DFT results

TaSbO5 (space group Amm2, orthorhombic), uniaxial [010] strain of -2.4% by PBEsol → hole mass (harmonic mean over directions) 2.034 m_e, energy relative to the unstrained cell 6.655 meV/atom, uniaxial stress, positive in tension -6.221 GPa
Ca2AlTaO6 (space group I4/m), -2% uniaxial strain along [100] by LDA → lattice constant c 7.707 Å, density 5.979 g/cm³, mean distance to the nearest neighbour 1.983 Å, shortest distance from Al to its first shell of neighbours 1.862 Å, longest distance from Al to its first shell of neighbours 1.886 Å, mean transverse strain 0.506 %